DFT results

crystal, case, functional, remark, result
Ga dangling bond (backed by two As and one O) with added SH near the interface of Al2O3 on cation-terminated In0.5Ga0.5As(001), "In0.5Ga0.5As side of interface 2 with Al2O3 (lower In0.5Ga0.5As(001) face, cation-terminated), distance 0.3 Å", HSE06, one site in one model; the passivant also bonds to other atoms, total spin magnetization in charge state 0 0.00 μ_B
N on O's site near the interface of SiO2 on the polar faces of Al0.25Ga0.75N, "2.2 Å into the amorphous SiO2 from interface 1, the metal face, (0001), of Al0.25Ga0.75N against SiO2, at a site bonded to 2 Si", HSE06, one site in one model, "total spin magnetization in charge state -1 0.00 μ_B; shortest interatomic distance from the N atom to a bonded neighbour, Si, charge state -1 1.755 Å; IAO charge of the N atom, charge state -1 -1.10 e"
interstitial N near the interface of amorphous SiO2 on amorphous InGaZnO4, "1.8 Å into the amorphous InGaZnO4 from interface 2, bonded to 1 Ga + 2 O at charge +3, bonded to 1 In + 1 O + 1 Si + 1 Zn at charge -1", HSE06, one site in one model, "total spin magnetization in charge state +2 1 μ_B; shortest interatomic distance from the N atom to a bonded neighbour, O, charge state +2 1.302 Å; IAO charge of the N atom, charge state +2 0.01 e; largest atomic Hirshfeld spin population, on N, charge state +2 0.56 μ_B"
"Ga-site vacancy with H added, near the interface of Al2O3 on GaN(0001)", "distance from interface 1 0.8 Å, within GaN, (0001) Ga-face in contact with Al2O3", HSE06, one site in one model, "total spin magnetization in charge state -1 1 μ_B; shortest interatomic distance from the H atom to a bonded neighbour, N, charge state -1 1.026 Å; IAO charge of the H atom, charge state -1 0.32 e; largest atomic Hirshfeld spin population, on N, charge state -1 0.76 μ_B"
"Ga-site vacancy with H added, near the interface of Al2SiO5 on GaN(0001)", "distance from interface 1 3.5 Å, within GaN, (0001) Ga-face in contact with Al2SiO5", HSE06, one site in one model, "total spin magnetization in charge state -1 1 μ_B; shortest interatomic distance from the H atom to a bonded neighbour, N, charge state -1 1.027 Å; IAO charge of the H atom, charge state -1 0.32 e; largest atomic Hirshfeld spin population, on N, charge state -1 0.73 μ_B"
Si vacancy near the interface of nitridated SiO2 with the polar faces of 4H-SiC, "0.6 Å into the 4H-SiC from interface 1, the Si face, (0001), of 4H-SiC against nitrided SiO2, at a site bonded to 3 C + 1 N", HSE06, one site in one model, "total spin magnetization in charge state -4 0.00 μ_B; d_min(C–C) across the vacancy, q = -4 3.31 Å"
V_O–F complex near the Ge(001)/Al2O3 interface, "a-Al2O3 region, 0.4 Å from interface 1 (top face of Ge(001) facing Al2O3)", HSE06, one site in one model, "total spin magnetization in charge state +1 0.00 μ_B; shortest interatomic distance from the F atom to a bonded neighbour, Al, charge state +1 1.845 Å; IAO charge of the F atom, charge state +1 -0.52 e"
N on O's site with added H near the interface of amorphous HfO2 on amorphous In2O3, 5.5 Å into the amorphous In2O3 from interface 1, HSE06, one site in one model; the passivant doesn't stay bonded at the defect, total spin magnetization in charge state +6 0.00 μ_B